With rev-vdW-DF2, we obtain for Au₃In₂Ag intermetallic (space group C2/m) a volume of 20.0 A^3/atom.
Calculations on Pd₂Au intermetallic (space group Cmcm) with PET-OMat-S (machine-learned potential) yield a volume of 16.1 A^3/atom.
Calculations on an ultrathin sheet of ZrTiSn₂S₈ (zirconium titanium tin sulfide) (strained +3% along both in-plane axes) with PBE (remark: doubtful) yield a harmonic average of the effective mass of holes over crystal directions of 1.945 mₑ.
With r2SCAN, we obtain for Ge4S2SeTe (space group I-4m2) a volume of 22.2 A^3/atom.
Calculations on CuPt-ordered InGaSb₂ (biaxially strained by +1.5% in the (0001) plane) with PBEsol yield a softest optical mode frequency at q = 0 (negative if unstable) of 35.57 cm⁻¹.
Calculations on Zn4SSe3 (space group Pmm2) with rev-vdW-DF2 yield a lattice parameter a of 3.615 Å, a unit-cell edge length b of 3.632 Å, a unit-cell parameter c of 12.62 Å, a density of 5.316 g cm⁻³, a ⟨d_NN⟩ of 2.511 Å and a minimum first-shell distance around Se of 2.550 Å.
With HSEsol, we obtain for Na2LiGa3S3Se3 (space group P31m) (P31m order with 33% unlike pairs) a computed E_g of 1.67 eV.
With PET-OMat-S (machine-learned potential), we obtain for ScAlO₃ (scandium aluminate) (space group R32) ([0001] axis strained uniaxially by -1.2%) a total energy per atom referenced to zero strain of 0.997 meV per atom and a uniaxial tensile stress (negative in compression) of -2.447 GPa.